DFT results

Crystal & Space group & System & Functional & Remark & Result \\
\hline
Rh & Fm-3m & cleavage through a sheet of Cd on Rh sites in the (111) plane, 4.0 Cd per nm² or 1 per 4 primitive cells of the plane, neutral cell, cut between atomic planes 2.19 Å apart, with Cd in the crystal before cleaving & DFT-r2SCAN & r2SCAN probably overstates the clean faces' magnetism & net Bader charge of cadmium 0.51 e; shortest Cd-Rh interatomic distance 2.687 angstrom; elongation along the sheet normal 0.12 angstrom \\
Ti2AlN & P6_3/mmc & cadmium replacing titanium & DFT-r2SCAN & - & net Bader charge of cadmium -0.39 e; local magnetic moment on Cd 0 μB; trace of the relaxation volume tensor 7.0 Å^3; shortest Cd-N interatomic distance 2.53 angstrom; shortest Cd-Al interatomic distance 2.64 angstrom; shortest Cd-Ti interatomic distance 3.03 angstrom \\
one cadmium atom on free-standing monolayer 1H-MoTe2 with oxygen in place of one tellurium of the upper face & - & adsorbed state for incidence from below & r2SCAN+rVV10 & - & Cd Bader charge 0.05 e; Cd magnetic moment (Hirshfeld) 0.00 μB; total magnetisation 0.0 μB; nearest-neighbor Cd–Te distance 3.61 angstrom \\
Ni2Si & Pnma & Cd migration by the interstitial mechanism, axes b < a < c & DFT-r2SCAN & - & net Bader charge of the Cd atom in the transition state 0.21 e; local magnetic moment on Cd in the transition state 0 μB; saddle-point relaxation volume 30.8 Å^3; d_min(Cd-Ni) at the TS 2.32 angstrom; d_min(Cd-Si) at the TS 2.36 angstrom \\
Ti3SiC2 & P63/mmc & Cd on Si's site & DFT-r2SCAN & - & net Bader charge of cadmium -0.70 e; local magnetic moment on Cd 0 μB; trace of the relaxation volume tensor 8.1 Å^3; shortest Cd-Ti interatomic distance 2.77 angstrom; shortest Cd-Si interatomic distance 3.02 angstrom \\
Ni3Si & Pm-3m & vacancy-mediated cadmium diffusion, occupying the Ni lattice site, associated with a missing Ni atom & DFT-r2SCAN & - & Q_Bader(Cd), lowest-energy state 0.20 e; Cd magnetic moment in the lowest-energy configuration 0 μB; ΔV_rel (ground state) 6.1 Å^3; shortest Cd-Ni distance in the lowest-energy state 2.46 angstrom; shortest Cd-Si distance in the lowest-energy state 2.56 angstrom \\